Computed values

Compound, Symmetry, System, Functional, Ionization energy [eV], lab value
BaBe2N2(101) surface, I4/mcm, 4.7 Å film, r2SCAN meta-GGA, 2.79, -
rock-salt NaCl, Fm-3m, "(001) surface, 5.6 Å film", HSE06@PBE, 7.86, NaCl (Fm-3m): ionisation energy 9 eV
Mg2Se3TeZn2(010) surface, Cm, 4.2 Å film, HSE06 hybrid DFT, 6.56, -
Br2Li4NNa(11-20) surface, R-3m, 3.8 Å film, DFT (PBEsol), 3.14, -
AuBiSr(110) surface, F-43m, 12.5 Å film, DFT-LDA, 3.64, -
AuLaO(101) surface, P4/nmm, 14.1 Å film, HSE06 hybrid DFT, 4.22, -
O2Sr(110) surface, Immm, 9.1 Å film, r2SCAN meta-GGA, 4.09, -
As2In3P(100) surface, Imm2, 8.5 Å film, LAK, 5.33, -
AsBrS, P21/m, "ultrathin sheet, 2 layers", r2SCAN+D3(BJ), 6.40, -
CaI6Sr2, -, ultrathin sheet, HSE06 hybrid DFT, 7.56, -
Hf4S10Sn, C2/m, "ultrathin sheet, 1 layer", rev-vdW-DF2, 6.62, -
Li2O(001) surface, P42/mnm, 13.8 Å film, DFT-LDA, 5.22, -